Calculated properties

Q: What does LDA give for the TaSrBa$_2$O$_6$ (010) surface (C2/m, monoclinic) (12.1 Å slab)?
A: The N(E) within ~0.2 eV of E$_F$ is 1.023 states/eV per atom.

Task: estimate the r²SCAN result for the FeCuSr$_2$O$_3$S (100) surface (P4/nmm, tetragonal) (5.8 Å slab).
Answer: N(E) within ~0.2 eV of E$_F$ 0.078 states/eV per atom, spin polarization around the Fermi energy -57.29 % and maximum spin magnetic moment on a single atom 3.898 Bohr magnetons

Q: What does GGA-PBEsol give for the hafnium(III) nitride (11$\bar{2}$0) surface (P6$_3$/mmc, hexagonal) (4.7 Å slab) (remark: doubtful)?
A: The N(E) within ~0.2 eV of E$_F$ is 0.468 states/eV per atom.

Q: What does GGA-PBEsol give for a (001)-oriented film of Co$_7$Nb$_2$ (~12 Å thick, outermost Co replaced by Cu)?
A: The N(E) within ~0.2 eV of E$_F$ is 1.164 states/eV per atom, the spin polarization around the Fermi energy is -38.11 % and the maximum spin magnetic moment on a single atom is 0.938 Bohr magnetons.

Task: estimate the LDA result for the Ag$_3$CaSr$_2$ (10$\bar{1}$0) surface (P$\bar{3}$m1, trigonal) (9.3 Å slab).
Answer: N(E) within ~0.2 eV of E$_F$ 0.655 states/eV per atom

Q: What does r²SCAN+SOC give for Ag$_3$Pt (C2/m, monoclinic)?
A: The N(E) within ~0.2 eV of E$_F$ is 0.349 states/eV per atom and the mean Fermi velocity ⟨v$_F$⟩ is 7.918 10⁵ m/s.

Q: What does MS0 give for the (100) surface of HfAgZn (P4/nmm) (7.8 Å film)?
A: The N(E) within ~0.2 eV of E$_F$ is 0.836 states/eV per atom.

Task: estimate the HSE result for RuSc$_6$Ge$_2$ (P$\bar{6}$2m, hexagonal).
Answer: N(E) within ~0.2 eV of E$_F$ 0.582 states/eV per atom

Q: What does HSE12s give for the CoFe$_5$ (11$\bar{2}$0) surface (P$\bar{3}$m1, trigonal) (5.9 Å slab)?
A: The N(E) within ~0.2 eV of E$_F$ is 0.203 states/eV per atom, the spin polarization around the Fermi energy is 7.73 % and the maximum spin magnetic moment on a single atom is 3.306 Bohr magnetons.

Task: estimate the HSE result for NbTi$_2$CN$_2$ (I4/mmm, tetragonal).
Answer: N(E) within ~0.2 eV of E$_F$ 0.275 states/eV per atom

Q: What does vdW-DF2 give for a (10-10) film of AuPd2InSn2 (about 12 Å thick (on the ordered crystal's own axes))?
A: The N(E) within ~0.2 eV of E$_F$ is 0.375 states/eV per atom.

Task: estimate the r²SCAN result for La3Mn2N5 (Immm) (remark: not the ground state).
Answer: N(E) within ~0.2 eV of E$_F$ 0.550 states/eV per atom, spin polarization around the Fermi energy 54.17 % and maximum spin magnetic moment on a single atom 2.865 Bohr magnetons